{"formula": "MgSc2O4", "sg": "#227", "xc": "rigid-ion Morse (force field)", "volume [Å³ per atom]": 12.0}
{"formula": "Ca4Cd", "sg": "#87", "xc": "HSE06 hybrid DFT", "calculated band gap [eV]": 0.00}
{"formula": "Nb2AlC", "sg": "#160", "xc": "vdW-DF3-opt2", "remark": "doubtful: it includes the strain energy of another functional's geometry", "formation energy [eV per atom]": -0.57}
{"formula": "In2GaN3", "sg": "#164", "case": "+1.5% uniaxial strain parallel to [0001]", "xc": "GGA-PBEsol", "volume [Å³ per atom]": 11.6}
{"formula": "BiAlF6", "sg": "#148", "xc": "r2SCAN meta-GGA", "volume [Å³ per atom]": 13.8}
{"formula": "HfNb2N", "sg": "#129", "xc": "vdW-DF", "volume [Å³ per atom]": 15.6}
{"formula": "Ta2CrIr", "sg": "#123", "case": "under 16 GPa", "xc": "r2SCAN meta-GGA", "volume [Å³ per atom]": 14.5}
{"formula": "GaAl2N3", "sg": "#186", "case": "(0001) biaxial strain, ε∥ = +1%, ε⊥ = 0", "xc": "SCAN+rVV10", "energy relative to the unstrained cell [meV/atom]": 3.367, "mean in-plane stress, positive in tension [GPa]": 5.075}
{"formula": "TiPtCu", "sg": "#187", "xc": "HSE06 hybrid DFT", "volume [Å³ per atom]": 14.4}
{"formula": "Au2WS4", "sg": "#121", "case": "lattice fixed to that of Ag2WS4", "xc": "DFT-LDA", "lowest optical phonon at the zone centre (negative if imaginary) [cm⁻¹]": 40.98}
{"formula": "Si2CGe", "sg": "#25", "case": "-0.75% uniaxial strain parallel to [010]", "xc": "GGA-PBEsol", "remark": "doubtful: the k-mesh, or the interpolation on it, may be too coarse", "lattice constant a [Å]": 3.377, "lattice constant b [Å]": 3.543, "lattice constant c [Å]": 5.124, "shortest distance from Ge to its first shell of neighbours [Å]": 2.075, "longest distance from Ge to its first shell of neighbours [Å]": 2.334, "mean transverse strain [%]": 0.236}
{"formula": "Pb3S2Se", "sg": "#123", "xc": "GGA-PBEsol", "electron effective mass [electron masses]": 0.14}
{"formula": "half-Heusler ScPtSb", "sg": "#216", "case": "under biaxial strain of -3% in the (110) plane", "xc": "PET-MAD-S 1.6 (machine-learned potential)", "energy relative to the unstrained cell [meV/atom]": 27.78, "mean in-plane stress, positive in tension [GPa]": -7.223}
{"formula": "BaBiPO6", "sg": "#149", "xc": "HSE06 hybrid DFT", "calculated band gap [eV]": 2.95}
{"formula": "ScSn3C3N", "sg": "Pm", "xc": "GGA-PBEsol", "transverse speed of sound in a polycrystal [km/s]": 3.342, "elastic Debye temperature [K]": 443.9}
{"formula": "Cs3RbBr3I", "sg": "#38", "xc": "r2SCAN meta-GGA", "mean electronic relative permittivity": 2.494, "long-wavelength refractive index (mean over directions)": 1.579}